First-principles data

According to r²SCAN, interstitial B at the (103)[010] symmetric tilt grain boundary in C11b MoSi2 (most stable interstitial site, one solute atom per 0.99 nm²) (remark: not checked against measurements) has an energy of the segregated solute minus that of the solute at an interstitial site in bulk MoSi2 of -0.90 eV.